Simulation summary

| formula | space group | system | method | work function [eV] |
|---|---|---|---|---|
| Ca2Pd2Sb | C2/c, #15 | (31-1) slab | r²SCAN | 3.5 |
| half-Heusler TiIrSn | - | (110) slab | r²SCAN | 4.3 |
| Hf2Co2Zn | Immm, #71 | (112) slab | r²SCAN | 4.1 |
| MgPd5Te | P4/mmm, #123 | (001) slab | r²SCAN | 4.9 |
| Heusler Ru2TaGa | Fm-3m, #225 | (100) slab | r²SCAN+rVV10 | 3.7 |
| Sc5Te | P4/mmm | (001) surface | r²SCAN | 3.8 |
| NbPtMoS7 | C2/m, #12 | (001) slab | r²SCAN+D4 | 6.0 |
| Ir3InGa2 | P-3m1, #164 | (01-12) slab | r²SCAN | 4.9 |
| RhPd | R-3m, #166 | (0001) slab | r²SCAN | 5.0 |
| ThCr2Si2C | P4/mmm | (001) surface, no spin | LDA | 3.0 |
| Zr2AlSi2 | Immm | (010) surface | r²SCAN | 4.3 |
| B2 PdCu | Pm-3m, #221 | (211) slab | r²SCAN | 4.8 |
| MgIr2Al | Fm-3m, #225 | (210) slab | r²SCAN | 4.3 |
| Sr2Pd3Sb3 | Immm, #71 | (112) slab | r²SCAN | 3.9 |
| La2Mn3ZnGe4 | P42/mcm, #132 | (001) slab | r²SCAN | 2.5 |
| PdHg | P213, #198 | (210) slab | r²SCAN | 4.6 |
| Zr15N16 | P-1, #2 | (13-1) slab | r²SCAN | 2.2 |
| NiZnAl4 | I41/amd, #141 | (112) slab, no spin | r²SCAN | 4.3 |
| GdMg2Co | Cmcm, #63 | (001) slab | r²SCAN | 3.3 |
| Mn2Al13 | P-1 | (012) surface | r²SCAN | 4.2 |
| Ti2Ge | I4/mcm | (211) surface | r²SCAN | 4.2 |
| Zr2Cu2Si3 | P4/nmm, #129 | (114) slab | r²SCAN | 4.2 |
| CaLa2SnN | P4/mmm | (110) surface | r²SCAN+rVV10 | 2.4 |
| LiGe3Te4 | Cmmm, #65 | (201) slab | r²SCAN+rVV10 | 5.0 |